Task: estimate the r²SCAN result for LiSiC2 in I-4m2.
Answer: calculated Eg 2.19 eV

Task: estimate the HSE result for Be2HgP2 in P-3m1.
Answer: calculated Eg 0.00 eV

Q: What does r2SCAN+rVV10 give for Y2S3 in Pnma?
A: The calculated Eg is 0.92 eV.
Measurements on Y2S3 (monoclinic, P21/m) find a band gap of 2.58 eV.

Q: What does HSE give for CsSbO3 in R-3?
A: The calculated Eg is 4.27 eV.

Task: estimate the HSE result for Ag2 O3 Pd1 in R3c.
Answer: calculated Eg 1.53 eV

Q: What does HSE give for Ni1 Pt4 S5 in P42/mmc?
A: The calculated Eg is 1.51 eV.

Q: What does HSE give for Hf1 O12 Pb4 Sn3 in R3?
A: The calculated Eg is 4.05 eV.

Task: estimate the HSE result for Al1 As2 Li1 Si7 in P-3m1.
Answer: calculated Eg 0.00 eV